Calculated properties

Within SCAN, La2Ni2I (P-6m2) (-0.75% isotropic strain within the (11-20) plane) is found to have a N(E) within ~0.2 eV of E_F of 0.921 states/eV per atom.
InGaO3 (P6_3/mmc) was studied in r2SCAN meta-GGA, where its E_f equals -2.0 eV/atom.
Within DFT (PBE), Mg5HgO6 (C2/m) is found to have a hole effective mass (harmonic mean over directions) of 0.969 m0.
Within MACE-MPA-0 (machine-learned potential), MgPbSn2O6 (R3) is found to have a bulk modulus B_0 of 108 GPa.
Within DFT (PBE), RbKLa2Te4 (C2/m) (+1.5% [001] uniaxial strain) is found to have an a of 16.94 Å, a unit-cell parameter b of 4.721 Å, a lattice constant c of 8.328 Å, a theoretical density of 4.618 g/cm3, a mean nearest-neighbour distance of 3.355 Å and a shortest K–neighbor distance in the first coordination shell of 3.635 Å.
CaCu3Os4O12 (Im-3) was studied in MACE-MPA-0 (machine-learned potential), where its E_f equals -1.1 eV/atom.
Within DFT-LDA, SnGe3Se4 (Pm) ([010], [001] shear strain component = +1.12%) is found to have an effective mass of electrons of 0.17 m0.
TaVO4 (P-42_1m) (in the unit cell of TaNbO4) was studied in PBE+U, where its maximum spin magnetic moment on a single atom equals 1.822 Bohr magnetons.